When NbTa$_4$Ti$_2$(010) surface in #2 (18.3-Å-thick slab) is calculated with HSE12s (remark: doubtful: it includes the strain energy of another functional's geometry), the specific surface energy is 2.7 J m⁻². When the (101) surface of K2MnCl4Br2 in I4/mmm (22.6 Å film) is calculated with vdW-DF-C09, the net spin moment is 0.3 μB per atom. We ran rVV10 on an atomically thin sheet of β-Cl$_3$Tc (3-layer) and found that its WF is 5.5 eV. When a thin (100)-oriented layer of Ag$_8$Ge (roughly 9 angstroms thick) is calculated with MS0, the WF is 4.3 eV. We ran vdW-DF-cx on LaZnSi in P63/mmc and found that its mean density of states in a window of roughly ±0.4 eV centred on E$_F$ is 0.626 states/eV per atom. We ran HSE06 on the (110) surface of Ti3NbRu4 in P4/mmm (4.3 Å film) and found that its WF is 4.3 eV. We ran r2SCAN on C$_3$TaTi$_2$ in #164 and found that its mean density of states in a window of roughly ±0.2 eV centred on E$_F$ is 0.242 states/eV per atom. We ran PBEsol on Cl substituting for S in Cs2Pt3S4 in Fmmm (1 in 16) and found that its net spin magnetic moment per cell is 1 μB and its maximum atom-resolved spin moment is 0.154 μB. We ran r²SCAN+SOC on Au$_2$Y$_2$Zn$_3$ in #12 (remark: doubtful: it includes the strain energy of another functional's geometry) and found that its formation enthalpy is -0.7 eV atom⁻¹. We ran r2SCAN on Ag$_{13}$Al$_2$Ga$_{11}$O$_{26}$ in #2 (far configuration) and found that its pair interaction energy (negative = attractive) is -0.004 eV. When a neutral F interstitial defect (F$_{\mathrm{i}}$) in Al$_3$AsGa$_3$N$_5$ in #156 (supercell of 48 atoms) is calculated with r2SCAN, the mean density of states in a window of roughly ±0.4 eV centred on E$_F$ is 0.061 states/eV per atom. We ran HSEsol on a neutral missing S atom (v$_{\mathrm{S}}$) (site 2 of 3) in a sheet of FeNb$_2$S$_6$ (supercell of 27 atoms) and found that its net spin magnetic moment per cell is 7.499 μB and its maximum atom-resolved spin moment is 3.258 μB. We ran SCAN+rVV10 on a neutral Mg antisite on the Ga site (Mg$_{\mathrm{Ga}}$) in GaMgPd in #107 (supercell of 27 atoms) and found that its mean density of states in a window of roughly ±0.4 eV centred on E$_F$ is 0.292 states/eV per atom. When Ca$_2$LaO$_6$Sb(001) surface in #14 (12.3-Å-thick slab) is calculated with HSE06 (remark: doubtful: the cells may differ in a second way, such as a distortion that only some of them made, so their differences needn't come from the stated change), the calculated smallest valence-to-conduction band gap at the same k-point is 4.071 eV. We ran r2SCAN on the (110) surface of Ta3W4Cr in P4/mmm (6.7 Å film) and found that its mean density of states in a window of roughly ±0.2 eV centred on E$_F$ is 0.876 states/eV per atom. We ran PBEsol on CdF$_2$(110) surface in #136 (18.1-Å-thick slab) and found that its specific surface energy is 0.4 J m⁻².